compound; case; method; remark; result
O transport along the coincidence interface of Rh(111) with β-Si₃N₄(0001); matched at 25:3 surface cells, rotated by 30°, Si3N4 strained by 2% and 2%; RPBE; "the same calculation in r2SCAN missed its lab check; an idealized interface; metastable, as the host can rebuild around the defect"; "Q = E_f + E_m along [1̄01] (E_f = 0 if no defect must form) 1.85 eV; Q = E_f + E_m along [12̄1] (E_f = 0 if no defect must form) 1.85 eV; minimum activation energy over directions, referenced to bulk diffusion 0.52 eV; lowest grain-boundary diffusion activation energy relative to bulk, including the segregation energy -2.11 eV"
In GB diffusion in fcc Cu (along the Σ3(111)[11̄0] STGB); -; DFT-PBEsol; the same calculation in r2SCAN missed its lab check; "Q = E_f + E_m along [11̄0] (E_f = 0 if no defect must form) 1.77 eV; Q = E_f + E_m along [112̄] (E_f = 0 if no defect must form) 1.77 eV; minimum activation energy over directions, referenced to bulk diffusion -0.02 eV; lowest grain-boundary diffusion activation energy relative to bulk, including the segregation energy -0.02 eV"
As transport along the Σ11 (113)/[11̄0] symmetric tilt grain boundary in face-centred cubic Ir; -; RPBE; the same calculation in r2SCAN missed its lab check; Q = E_f + E_m along [11̄0] (E_f = 0 if no defect must form) 2.37 eV
grain boundary diffusion of Ti along the Σ5 (210)[001] symmetric tilt grain boundary in fcc Al; -; DFT-r2SCAN; "this method missed its lab check; may depend on the cell's width"; "Q = E_f + E_m along [001] (E_f = 0 if no defect must form) 1.52 eV; Q = E_f + E_m along [12̄0] (E_f = 0 if no defect must form) 1.70 eV; minimum activation energy over directions, referenced to bulk diffusion -0.80 eV; lowest grain-boundary diffusion activation energy relative to bulk, including the segregation energy -0.99 eV"
phosphorus diffusion along the (001) Σ5 twist boundary in fcc Rh; -; DFT-r2SCAN; this method missed its lab check; "Q = E_f + E_m along [310] (E_f = 0 if no defect must form) 1.12 eV; minimum activation energy over directions, referenced to bulk diffusion -0.95 eV; lowest grain-boundary diffusion activation energy relative to bulk, including the segregation energy -2.22 eV"
Mn diffusion along the [11̄00] symmetric tilt boundary with a (112̄2) boundary plane in hcp Ru; -; DFT-r2SCAN; this method missed its lab check; "Q = E_f + E_m along [11̄00] (E_f = 0 if no defect must form) 4.16 eV; Q = E_f + E_m along [112̄3̄] (E_f = 0 if no defect must form) 3.47 eV; minimum activation energy over directions, referenced to bulk diffusion -1.51 eV; lowest grain-boundary diffusion activation energy relative to bulk, including the segregation energy -1.69 eV"